crystal, space group, system, theory, remark, result
gaseous YH(vinyl)2, -, name: hydridodivinylyttrium, binary-encounter-Bethe (BEB) theory on Hartree-Fock orbitals with an ωB97M-V threshold, not checked against measurements; Hartree-Fock's electronic state may differ from DFT's, total cross section for ionization by electron impact at 70 eV 14.8 Å²; total cross section for ionization by electron impact at 100 eV 14.2 Å²; total cross section for ionization by electron impact at 200 eV 11.0 Å²; total cross section for ionization by electron impact at 500 eV 6.35 Å²; total cross section for ionization by electron impact at 1000 eV 3.83 Å²
Hf2SnC MAX phase, P63/mmc, r2SCAN structure, r²SCAN + Boltzmann transport with a constant mean free path, this method missed its lab check, "295 K Hall concentration (unsigned, from the mean Hall coefficient) 4.68 ×10²² cm⁻³; ratio of Hall mobility to mean free path (in nm) at 295 K 0.960 cm² V⁻¹ s⁻¹"
gas-phase dissociative ionization e⁻ + SiH2(OiPr) → SiH(OiPr)⁺ + H + 2 e⁻, -, -, ωB97M-V//ωB97X-D3(BJ), not checked against measurements, 0 K thermochemical threshold energy 10.37 eV
cuprite (red copper oxide), -, As_Cu defect, r²SCAN with HSE06 band edges, a further charge may be stable, upper limit of the stable charge-state range 1 e
Cl at the Σ11 (113)[1-10] symmetric tilt grain boundary in fcc Cu, -, "substituting for Cu, 1.18 solute atoms per nm²", r²SCAN + Landauer transport, this method missed its lab check on pure metals' clean boundaries; may not be converged, solute-induced increase in specific grain boundary resistance 0.171 fΩ m²; RA 0.236 fΩ m²; average probability of electron reflection 21.1 %; area-normalized Landauer conductance 0.8946 ×10¹⁵ S/m²
solid Ni(C4H10O2PS2)2 (C4H10O2PS2 has SMILES CCOP(=S)([S-])OCC), -, P21/c molecular crystal with 2 formula units in the primitive unit cell, r²SCAN-D4//rev-vdW-DF2, "the same calculation in rev-vdW-DF2 missed its lab check on differences between like compounds; melting and decomposition are ignored; this method overstates metal-organics' vapor pressures, on average over tenfold; a very soft mode may overstate the entropy and pressure", base-10 logarithm of the vapor pressure in Pa at 25 °C -4.9; base-10 logarithm of the vapor pressure in Pa at 125 °C 1.4; base-10 logarithm of the vapor pressure in Pa at 175 °C 3.5; base-10 logarithm of the vapor pressure in Pa at 225 °C 5.1; subl. temp. (VP = 1 mmHg) 415 K
substitution of CH5N for H2O in aqueous [Co(H2O)6]²⁺ to form [Co(CH5N)(H2O)5]²⁺, -, "ligand, in any protonation state: methylamine", PBE0-D3(BJ)/SMD//B3LYP-D4 with no outer waters, the same calculation in ωB97M-V/SMD missed its lab check; the method's mean absolute error on like measurements is 8.8 log units, log10 K_assoc at T = 25 °C 4.1
"InGaZnO4 (amorphous, low density, 5.53 g/cm³)", -, "O atom (bonded to 3 In and 1 Zn; to 3 In without the defect; 3.54 Å from the defect) at interstitial H (charge -1; as a hydroxyl; nearest metals Ga at 2.4 Å, In at 2.6 Å, In at 2.7 Å, Ga at 2.7 Å and Ga at 2.9 Å)", LAK on r²SCAN geometries, "such values missed their lab check; a learned potential made the glass; metals trap two of the electrons, and in HSE06 such forms are almost never as stable as charge +1", C_Q(¹⁷O) 3.05 MHz
single gas-phase pair of neutral Na and P atoms, -, "lowest-lying state found, classical elastic scattering, repulsive part of the interaction, vs. relative kinetic energy", scalar-relativistic ωB97M-V, not checked against measurements, transport cross-section σ_tr at E = 100 eV 2.39 Å²; transport cross-section σ_tr at E = 300 eV 1.34 Å²; transport cross-section σ_tr at E = 1000 eV 0.592 Å²; transport cross-section σ_tr at E = 3000 eV 0.234 Å²
step NH3* + F* → NH2* + HF* on TaSi2(10-12) with Si termination, -, -, RPBE//rev-vdW-DF2, the saddle is mainly another motion than the bond's breaking, E_act vs. separately adsorbed reactants 1.17 eV
"Hf0.5Zr0.5O2 (orthorhombic, (100) orientation) on SiO2 (amorphous)", -, mean line of the regular Zr atoms inside the orthorhombic Hf0.5Zr0.5O2 in a stack, r²SCAN ΔSCF on HSE06 geometries, one small model of the interface; the alloy is an ordered stand-in, "difference of the Zr 3d binding energy from that of gaseous ZrF4 (the solid's counted from the valence band maximum of orthorhombic Hf0.5Zr0.5O2, and the gas's from the vacuum level) -11.14 eV"
Ru(0001) (clean surface), -, "reaction [C2H3O2]* + HfCpCl3 → Cl* + [C2H3O2]Hf(C5H5)Cl2* (HfCpCl3 = trichloro(cyclopentadienyl)hafnium) at a full inhibitor layer of acetic acid (bound by AcOH → C2H3O2* + ½ H2; 7.6 per nm²), less one molecule per cell,, 1.57 nm² surface unit cell", optB88-vdW//r²SCAN+rVV10, not checked against measurements, "transition-state level, with the zero of energy at the separated reactants 0.36 eV; activation barrier relative to the adsorbed state 0.93 eV; energy change of reaction from isolated reactants to adsorbed products -1.14 eV"